First-principles data

NbSbF10 (P-1), holes
functional: HSE06+SOC
remark: The holes are so heavy that they may hop rather than move in bands, which the calculation assumes
maximum S²σ/τ at 300 K: 2.7 ×10¹⁰ W/(m K² s)
maximum S²σ/τ at 600 K: 2.9 ×10¹⁰ W/(m K² s)
maximum S²σ/τ at 900 K: 3.1 ×10¹⁰ W/(m K² s)